Simulation summary

| Crystal | Space group | Case | Functional | Result |
|---|---|---|---|---|
| CdMnTe2 | Cm | +1.5% uniaxial strain along [010] | DFT (PBEsol) | atomic volume 31.5 Å³ per atom |
| RhAuBi4 | I422 | - | DFT (PBEsol) | electronic density of states near the Fermi level (within about 0.2 eV) 0.532 states/eV per atom |